Crystal  Symmetry  Functional  Formation energy per atom [eV/atom]
monoclinic Mn2HF3  P2/m, no. 10  r²SCAN+U  -2.18
orthorhombic B$_{4}$Hf$_{3}$Zr  Pmm2, orthorhombic  DFT (r2SCAN)  -0.78
trigonal AsGaGe  P3m1, trigonal  r²SCAN+rVV10  -0.27
rhombohedral AsSbSc$_{2}$  R-3m, rhombohedral  r²SCAN+rVV10  -1.35